First-principles data

Crystal	System	Theory	Remark	a_iso(⁹¹Zr) [MHz]
baddeleyite (ZrO2)	Ir substituting for Zr, charge 0, spin 1/2, about C1 symmetry, nucleus: Zr with 7 O at 2.06 to 2.32 Å, 3.36 Å from the atom with the most spin	PBEsol on HSE06 geometries	hardly checked against measurements for such a metal; the isotropic part is numerically unsure by about 3 MHz; the isotropic part lacks core polarization	-12.6